Task: estimate the r2SCAN meta-GGA result for a P_Sn center in Sr2SnO4 (space group No. 138) (1 out of 4).
Answer: lattice parameter a 5.660 angstrom, c-axis lattice parameter 12.53 angstrom, mean dopant–neighbour distance over the 6 closest atoms 1.771 angstrom and volume change per atom -3.611 %

Task: estimate the DFT (PBEsol) result for In4AlP3Sb2 (space group Imm2).
Answer: volume 27.7 A^3/atom

Task: estimate the PET-MAD-S 1.6 (machine-learned potential) result for Nb2V2N5 (space group Cm).
Answer: polycrystalline shear modulus in the Voigt-Reuss-Hill approximation 135.0 GPa, Young's modulus (Voigt–Reuss–Hill average) 337.3 GPa, highest phonon frequency at q = 0 for the cell used in the calculation 694.9 cm-1, formation energy referenced to the I4/m phases of Nb4N5 and V4N5 25.76 meV atom⁻¹, polycrystalline Poisson's ratio ν (Hill average) 0.249 and longitudinal sound velocity v_l (polycrystalline) 7.946 km/s

Q: What does DFT-LDA give for Nb5In (space group No. 123)?
A: The calculated E_gap is 0.00 eV.

Q: What does DFT (PBEsol) give for the (110) surface of KAuC2 (space group P4/mmm) (14.9 Å film)?
A: The ionization potential (IP) is 4.93 eV.

Task: estimate the TM result for a neutral Ni-on-Ti antisite in TiCo2NiSi2 (space group Pmn21) (24-atom cell, from the pure elements) (remark: doubtful: it includes the strain energy of another functional's geometry).
Answer: formation enthalpy 1.19 eV

Task: estimate the r2SCAN+rVV10 result for the (100) YScAg4 surface (space group No. 65) (thickness t = 7.6 Å).
Answer: workfunction 3.86 eV

Task: estimate the GAM result for a Sn_Mg center in Mg2Sc2Ir4B (space group No. 139) (1 out of 8) (remark: doubtful: it includes the strain energy of another functional's geometry).
Answer: ΔE_sub -0.03 eV

Task: estimate the WC result for a 2D slab of HfSnS4 (space group No. 15) (layer count 2).
Answer: calculated direct band gap 1.091 eV

Task: estimate the HSE06 hybrid DFT result for the (100) surface of MgSc2Sn2 (space group P4/mbm) (7.4 Å film) (remark: doubtful: it includes the strain energy of another functional's geometry).
Answer: E_surf 1.15 J/m^2

Task: estimate the TM result for RuFeSi (space group Cmcm).
Answer: density of states N(E) averaged over approximately E_F ± 0.4 eV 0.827 states/eV per atom, spin polarisation of the electronic states near the Fermi level -18.34 % and largest atomic spin magnetic moment 1.913 Bohr magnetons

Task: estimate the vdW-DF-cx result for AlB3N3P (space group Imm2).
Answer: density of states N(E) averaged over approximately E_F ± 0.4 eV 0.159 states/eV per atom

Task: estimate the r2SCAN meta-GGA result for a Zn_Au center (8-fold site) in Sr3Au9Ag2 (space group No. 12) (1 out of 18).
Answer: density of states N(E) averaged over approximately E_F ± 0.4 eV 0.276 states/eV per atom

Q: What does DFT-LDA give for Ti2Si3C5 (space group No. 44)?
A: The calculated largest spacing between adjacent energy levels near the Fermi level is 0.904 eV and the calculated energy separation between the highest filled and lowest empty states is 0.904 eV.

Q: What does OFR2 give for an Ag_Mg center (next to 3 Mg, 3 Sn and 8 Y) in Mg3Y4Sn (space group No. 166) (1 out of 12) (remark: doubtful: it includes the strain energy of another functional's geometry)?
A: The ΔE_sub is -0.26 eV.

Task: estimate the PBEsol+DMFT result for FeB (space group No. 62).
Answer: long-time d-shell moment in the paramagnet (maximum over sites) 0.806 Bohr magnetons, largest instantaneous d-shell magnetic moment 1.845 Bohr magnetons and mass enhancement m*/m 2.199

Task: estimate the DFT-LDA result for the (001) ZrNb2Mo2 surface (space group No. 63) (thickness t = 7.0 Å) (remark: doubtful: it includes the strain energy of another functional's geometry).
Answer: E_surf 2.65 J/m^2

Q: What does r2SCAN meta-GGA give for a Va_Sc[0] center (next to 4 Pt and 4 Ru) in Sc3Ru2Pt (space group No. 164) (supercell of 36 atoms)?
A: The density of states N(E) averaged over approximately E_F ± 0.4 eV is 0.480 states/eV per atom.

Task: estimate the DFT (PBEsol) result for a Va_Hf[0] center in HfTa3C4 (space group No. 139) (32-atom cell, μ_i = μ_i(pure element)).
Answer: formation enthalpy 5.76 eV

Task: estimate the optB86b-vdW result for Sr2Mn4Si3Ge (space group No. 38) (remark: doubtful: the result may owe much to the strain of another method's geometry).
Answer: net spin moment 1.20 Bohr magnetons per atom

Task: estimate the r2SCAN meta-GGA result for BaCaZnSb2 (space group No. 36).
Answer: lattice parameter a 4.659 angstrom, lattice parameter b 18.32 angstrom and c-axis lattice parameter 7.413 angstrom

Task: estimate the PET-OMAD-S (machine-learned potential) result for TiNbSi4 (space group F222).
Answer: min. optical phonon freq. at Γ (imag. as negative) 177.9 cm-1

Q: What does r2SCAN+rVV10 give for a Ga_Sn center in Li2SnGeS4 (space group No. 8) (1 out of 4)?
A: The ΔE_sub is 0.79 eV.

Q: What does vdW-DF-cx give for Fe substituting for Ta in TaPtS2Se2 (space group P3m1) (1 in 4) (remark: doubtful: it includes the strain energy of another functional's geometry)?
A: The ΔE_sub is 1.71 eV.